Computed values

Formula  System  Functional  Nearest-neighbour Al-Al distance of the antisite atom [Å]  Minimum Al-Sc distance from the antisite atom [Å]  QTAIM charge of the Al antisite atom [e]  Voronoi-partitioned volume per atom for the Al antisite atom [Å3]
Al substituting for Sc at the Σ11 (113)[1-10] symmetric tilt grain boundary in L12 Al3Sc  most stable site, one antisite atom per 1.11 nm²  DFT-r2SCAN  2.74  2.81  -0.06  17.3